{"formula": "tetragonal Nb2Ta3", "sg": "I4/mmm", "case": "(105)-oriented surface", "xc": "r2SCAN", "γ_surf [J/m2]": 2.41}